First-principles data

Calculations on Ta₇Se₁₂ (C2/m, monoclinic) with r2SCAN+rVV10 yield a plasma energy ħω_p of 2.15 eV, a Fermi velocity vF (rms) of 3.17 ×10⁵ m/s, a ρλ of 34.8 ×10⁻¹⁶ Ω m², a ħω_p,min of 1.24 eV, a maximum plasma energy ħω_p of 2.48 eV and a product of resistivity and electron mean free path along the most favourable axis of 25.5 ×10⁻¹⁶ Ω m².